formula & space group & case & functional & remark & DFT-RPBE energy of side-by-side CO$_2$ dissociation products [eV] \\
\hline
Cd$_2$GeAs$_4$(001) & Pnma & - & RPBE & on (001), C nearest to Cd, O to As and Cd & 1.78 \\
BaPtGe$_3$(100) & I4mm & - & RPBE & on (100), C nearest to Ge, O to Ba and Ge & -0.01 \\
CaRhCu(101) & Pnma & - & RPBE & on (101), C next to Rh, O to Ca and Cu & -1.64 \\
Ba3In4Bi4 & Immm & (011) surface & RPBE & on (011), C nearest to Ba, O to Ba and Bi & 1.06 \\